DFT results

[PET-MAD corrected by r²SCAN+rVV10, by classical dynamics] Cu2 K2 Te5 [Cmcm, #63] (remark: an upper limit): log₁₀ of the 600 K Cu self-diffusivity D* (defect-free lattice, may be an upper limit) = -8.39 log₁₀ of cm²/s
[PET-MAD corrected by r²SCAN+rVV10, by classical dynamics] Cu5 K2 Te5 [Cmcm, #63], element: Cu, temperature: 600, vacancies: 0 (remark: an upper limit): log₁₀ of the 600 K Cu self-diffusivity D* (defect-free lattice, may be an upper limit) = -8.14 log₁₀ of cm²/s
[PET-MAD corrected by r²SCAN, by classical dynamics] Cu2GeS3 (copper germanium sulphide) [Imm2, #44] (remark: an upper limit): log₁₀ of the 600 K Cu self-diffusivity D* (defect-free lattice, may be an upper limit) = -8.47 log₁₀ of cm²/s
[PET-MAD corrected by r²SCAN, by classical dynamics] Cu5 S7 Sn2 [C2, #5] (remark: an upper limit): log₁₀ of the 600 K Cu self-diffusivity D* (defect-free lattice, may be an upper limit) = -8.47 log₁₀ of cm²/s